{"formula": "monoclinic HfO2", "sg": "P21/c", "case": "Lu on Hf's site next to interstitial Li, charge +1, spin 1/2, about C1 symmetry, nucleus: O with 3 Hf at 2.06 to 2.14 Å, 2.65 Å from the atom with the most spin", "xc": "HSE06", "principal ¹⁷O hyperfine value (smallest in size) [MHz]": 2.99, "principal ¹⁷O hyperfine value (middle in size) [MHz]": 3.36, "principal ¹⁷O hyperfine value (largest in size) [MHz]": -25.9, "core-polarization part of the isotropic ¹⁷O hyperfine coupling [MHz]": 8.13}